First-principles data

We ran r2SCAN+rVV10 on PH<sub>3</sub> adsorbate on Cl-modified α-cristobalite SiO<sub>2</sub>(101) (Cl: 4.9 nm⁻²) (undissociated, 0.61 molecules/nm²) and found that its net atoms-in-molecules (Bader) charge on the adsorbate is 0.01 e and its vacuum level shift ΔE<sub>vac</sub> due to adsorption is -0.09 eV. When an interstitial Au atom in organosilicate glass (SiCOH) with 25% CH<sub>2</sub> bridges (q = 0, average of the lowest-energy sites of the cells) is calculated with DFT-r2SCAN (remark: this method missed its lab check; the glass is a bond-switching model), the distance from Au to its nearest neighbor is 2.37 Å. When the gas-phase dissociative electron attachment e⁻ + ZrCl2(OMe)2 → ZrCl2(OMe) + OCH3⁻ is calculated with CCSD(T)//ωB97X-D3(BJ) (remark: not checked against measurements), the thermochemical threshold at 0 K is 3.50 eV. When one O atom on free-standing monolayer h-BN with a 21.8° tilt grain boundary of pentagons and heptagons containing B–B bonds (relaxed defect asymmetric between its two sides, one designated the upper) is calculated with r2SCAN+rVV10 (remark: barely checked against measurements), the binding energy at the most stable site (relative to the free atom, positive if bound) is 7.01 eV, the deepest-site energy referenced to half the gas-phase O<sub>2</sub> energy, negative if favorable is -4.20 eV and the energy relative to an adatom on the pristine sheet, at its deepest site is -5.46 eV. When C on O's site next to Ge on Al's site in alpha-Al2O3 (R-3c) (charge +1, spin 1, about C1 symmetry, nucleus: O with 4 Al at 1.86 to 2.00 Å, 2.68 Å from the atom with the most spin) is calculated with DFT-HSE06, the smallest-magnitude principal value of the ¹⁷O hyperfine tensor is -8.26 MHz, the intermediate-magnitude principal value of the ¹⁷O hyperfine tensor is -8.29 MHz, the oxygen-17 hyperfine interaction tensor eigenvalue farthest from zero is -19.6 MHz and the core-polarisation term of the isotropic ¹⁷O HFCC is 2.71 MHz. We ran ωB97M-V/SMD//B3LYP-D4 with no outer waters on the ligand substitution reaction [Cr(C<sub>3</sub>H<sub>4</sub>N<sub>2</sub>)(H<sub>2</sub>O)<sub>5</sub>]³⁺ + C<sub>3</sub>H<sub>4</sub>N<sub>2</sub> → [Cr(C<sub>3</sub>H<sub>4</sub>N<sub>2</sub>)<sub>2</sub>(H<sub>2</sub>O)<sub>4</sub>]³⁺ + H<sub>2</sub>O in water (ligand, in any protonation state: imidazole) (remark: this method missed its lab check; the method's mean absolute error on like measurements is 9.3 log units) and found that its log10 of the stability constant at 25 °C is 6.9 and its standard-state reaction Gibbs free energy (25 °C) is -39.2 kJ/mol. When an F atom (bonded to C; one of 6 alike) of intact adsorbed hexafluorobutadiene on Ru(0001), with a quarter layer of O in hcp hollows (2×2) (coverage 0.99 per nm²) is calculated with r2SCAN ΔSCF on r2SCAN+rVV10 geometries (remark: not checked against measurements; at best metastable, as a reacted form is lower; a bond of the surface opens), the ΔE<sub>B</sub>(F 1s) + Φ(adsorbate-free surface), relative to the average over 6 F bonded to C in gaseous C<sub>4</sub>F<sub>6</sub> is -3.87 eV, the initial-state part of the F 1s shift (relative to F bonded to C in gaseous C4F6, a mean over 6 such atoms, after adding the adsorbate-free surface's work function) is -1.05 eV and the final-state (screening) part of the F 1s shift (relative to F bonded to C in gaseous C4F6, a mean over 6 such atoms, after adding the adsorbate-free surface's work function) is -2.82 eV. When a Ga atom (neighbours O at 1.80, 1.83, 1.85 and 1.86 Å; nearest metal Ga at 3.12 Å; 4.22 Å from the defect) at an O vacancy holding one H (charge 0; as H on metal; the missing O was bonded to 3 Ga and 1 Zn; nearest metals Ga at 1.6 Å, Ga at 1.9 Å, Ga at 2.0 Å, Zn at 2.6 Å and Ga at 3.5 Å) in amorphous GaZnO_x (Ga/Zn = 5/1) is calculated with LAK on r2SCAN geometries (remark: a learned potential made the glass; this form is never the stable one in HSE06), the s-orbital spin population in the atom's PAW sphere is 0.005 electrons, the p-projected spin density integrated over the atomic PAW sphere is 0.004 electrons and the d spin density integrated over the atom's PAW sphere is 0.001 electrons. When Co substituting for Ir at the Σ3 (111)[1-10] symmetric tilt grain boundary in CsCl-type IrAl (one solute atom per 0.62 nm²) is calculated with DFT-r2SCAN (remark: not checked against measurements), the solute segregation energy to the energetically preferred site from a substitutional site in bulk IrAl (negative if bound) is 0.35 eV. We ran DFT-PBEsol on ordered Be-for-In substitution (1 per 8 In sites) in InP (#216) (modeled as electrically neutral In<sub>7</sub>BeP<sub>8</sub> in a F-43m cell) and found that its mean a-axis lattice parameter in terms of the host cell is 5.757 Å. When the etch step (*Si)Si(OH)3 + H2O(g) → *SiH + Si(OH)4(g) (H2O breaking the last Si-Si back bond; once the site has reacted with 2 H2O) on Si(110) with a monolayer of H (one on each outermost Si atom) (periodic slab with a lateral area of 1.25 nm²) is calculated with RPBE//r2SCAN+rVV10 (remark: not checked against measurements), the E<sub>ads</sub> of the reactant (negative if bound) is -0.18 eV. When a Co-on-Zr substitution in m-ZrO<sub>2</sub> (charge -1, spin 2, about C1 symmetry, nucleus: O with 1 Co at 1.89 Å and 2 Zr at 2.06 to 2.16 Å, 1.89 Å from the atom with the most spin) is calculated with r2SCAN on HSE06 geometries (remark: in a test radical the isotropic part was over 25% off the all-electron value), the a<sub>iso</sub>(¹⁷O) is -21.6 MHz and the axial component of the ¹⁷O hyperfine tensor, (A∥ − A<sub>iso</sub>)/2 is -3.99 MHz. When the reaction O-H* + ZnEt2 → O-ZnEt* + C2H6 (first ligand exchange) on rutile SnO<sub>2</sub>(110), hydroxylated with 4.7 terminal OH/nm² and 4.7 bridging OH/nm² (1.29 nm² slab cell) is calculated with transition-state theory on HSE06-D3(BJ)//r2SCAN+rVV10 (remark: r2SCAN+rVV10 missed its lab check on barriers; charge probably enters the slab's conduction band, so it's sensitive to the k-mesh and method; its electronic state is in doubt; sensitive to the slab's thickness; the path was followed in a higher electronic state; the surface has already gained unpaired spins), the log10(k/s⁻¹) from the adsorbed state at 100 °C is 9.0, the log10(k/s⁻¹) from the adsorbed state at 200 °C is 9.7, the log10(k/s⁻¹) from the adsorbed state at 300 °C is 10.2 and the log10(k/s⁻¹) from the adsorbed state at 400 °C is 10.5. When the band of the O-H stretch of hydrogen-bonded OH bonded to Ga and In (the higher in wavenumber of 2 such; one mode per cell) at the reacting site after the step O-H* + MoO2Cl2 → O-MoO2Cl* + HCl on OH-terminated amorphous InGaZnO<sub>4</sub> (6.9 OH nm⁻²) (lateral cell size 1.2 nm²) is calculated with DFT-PBEsol (remark: not checked against measurements; one small patch, and a learned potential made the glass; the product may have lower forms; rough, from few k-points), the I<sub>IR</sub> per cell (in-plane, x + y) is 2000 km/mol. When the reaction Sn(OCH3)3* + F* → Sn vacancy + SnF(OCH3)3(g) at a top Sn atom (originally bonded to 6 F) on SnF<sub>4</sub>(001) facet (lateral cell area of 1.65 nm²) is calculated with rev-vdW-DF2//r2SCAN+rVV10 (remark: not checked against measurements), the energy change on desorption of the etch product is 3.85 eV. We ran HSE06 on r2SCAN geometries on Sn-doped MgZnO<sub>2</sub> (Pmc2₁), 6.25% Sn_Zn, 1.3×10²¹ cm⁻³ (ordered alloy, periodically repeated neutral dopants, lattice constants fixed at the undoped r2SCAN values, no SOC) (remark: not checked against measurements) and found that its calculated undoped band-gap energy E<sub>g0</sub> is 3.844 eV and its calculated lowest unoccupied minus highest occupied band energy in the doped supercell over the k-point set is 2.260 eV.